{"compound": "ZnS(110) [F-43m]/Ca2SnO4(101) [Pbam] interface", "method": "r2SCAN+rVV10 with HSE06 band edges", "valence band offset of ZnS with respect to Ca2SnO4 [eV]": 1.16, "conduction band offset of ZnS with respect to Ca2SnO4 [eV]": 0.09}
{"compound": "I41/amd HfSiO4(101) on P-4m2 Ga2AsP(112) [zincblende (110)]", "method": "r2SCAN+rVV10 with HSE06 band edges", "valence band offset of HfSiO4 with respect to Ga2AsP [eV]": -2.42, "conduction band offset of HfSiO4 with respect to Ga2AsP [eV]": 3.11}
{"compound": "As2Te3(100) [C2/m]/Nd2O3(0001) [P-3m1] interface", "method": "r2SCAN+rVV10 with HSE06 band edges", "remark": "4f levels left out", "valence band offset of As2Te3 with respect to Nd2O3 [eV]": 1.89, "conduction band offset of As2Te3 with respect to Nd2O3 [eV]": -2.72}
{"compound": "Pnma Sr2Sn(001) on P63/m LaBr3(10-11)", "method": "r2SCAN+rVV10 with HSE06 band edges", "valence band offset of Sr2Sn with respect to LaBr3 [eV]": 3.77, "conduction band offset of Sr2Sn with respect to LaBr3 [eV]": -0.11}
{"compound": "SiC(110) [F-43m]/Lu2Sn2O7(110) [Fd-3m] interface", "method": "r2SCAN+rVV10 with HSE06 band edges", "valence band offset of SiC with respect to Lu2Sn2O7 [eV]": 2.25, "conduction band offset of SiC with respect to Lu2Sn2O7 [eV]": 0.02}
{"compound": "MoTe2(0001) [P6_3/mmc]/SiSe2(010) [Ibam] interface", "method": "r2SCAN+rVV10 with HSE06 band edges", "valence band offset of MoTe2 with respect to SiSe2 [eV]": 1.25, "conduction band offset of MoTe2 with respect to SiSe2 [eV]": -0.19}
{"compound": "GaP(100) [F-43m]/ZnSnP2(100) [I-42d] interface, fit 3", "method": "hybrid DFT (HSE06)", "remark": "not checked against measurements", "valence band offset of GaP with respect to ZnSnP2 [eV]": -0.18, "conduction band offset of GaP with respect to ZnSnP2 [eV]": 0.32}
{"compound": "AcBr3(10-10) [P6_3/m]/FeSi2(010) [Cmce] interface", "method": "r2SCAN+rVV10 with HSE06 band edges", "valence band offset of AcBr3 with respect to FeSi2 [eV]": -2.43, "conduction band offset of AcBr3 with respect to FeSi2 [eV]": 0.87}
{"compound": "Cu2CdGeTe4(001) [I-42m]/Ge(100) [Fd-3m] interface", "method": "r2SCAN+rVV10 with HSE06 band edges", "valence band offset of Cu2CdGeTe4 with respect to Ge [eV]": -0.32, "conduction band offset of Cu2CdGeTe4 with respect to Ge [eV]": -0.47}
{"compound": "P-1 HfZrO4(001) [baddeleyite (001)] on I-42d CuBS2(101)", "method": "r2SCAN+rVV10 with HSE06 band edges", "valence band offset of HfZrO4 with respect to CuBS2 [eV]": -2.36, "conduction band offset of HfZrO4 with respect to CuBS2 [eV]": 0.27}
{"compound": "CrBr3(0001) [R-3]/ZrO2(101) [P4_2/nmc] interface", "method": "r2SCAN+rVV10 with HSE06 band edges", "valence band offset of CrBr3 with respect to ZrO2 [eV]": 0.40, "conduction band offset of CrBr3 with respect to ZrO2 [eV]": -2.29}
{"compound": "Si(110) [Fd-3m]/InSb(110) [F-43m] interface", "method": "r2SCAN+rVV10 with HSE06 band edges", "valence band offset of Si with respect to InSb [eV]": 0.01, "conduction band offset of Si with respect to InSb [eV]": 1.03, "expt.": "the interface of Si with InSb: valence band offset 0 eV (in size), conduction band offset 0.94 eV (Si's edge is the higher, (110) face, amorphous Si on InSb(110), photoemission)"}